Calculated properties

ZrHfRu [I4mm] | AM05 | resistivity times mean free path, ρλ (in the basal plane): 7.946 10⁻¹⁶ Ω m² | resistivity times mean free path, ρλ (along c): 18.13 10⁻¹⁶ Ω m²